Crystal; System; Functional; Remark; Standard Gibbs energy change at 25 °C [kJ/mol]
aqueous conversion of [Ru(C2H7NO)(OH)(H2O)4]⁺ (octahedral, singlet, ligand bound by 1 amine N, protonated at alcohol O) to [Ru(C2H6NO)(H2O)4]⁺ (octahedral, singlet, ligand bound by 1 alcohol O and 1 amine N); "balanced by liquid water; ligand, in any protonation state: ethanolamine"; ωB97M-V/SMD//B3LYP-D4 with 12 explicit outer waters and a learned potential's vibrations; "not checked against measurements; unsure by about 10 kJ/mol"; 7.0